First-principles data

ordered Sn₀.₂₅Ge₁.₇₅C [#8] | r2SCAN+D3(BJ) | electronic density of states near the Fermi level (within about 0.4 eV) 0.115 states/eV per atom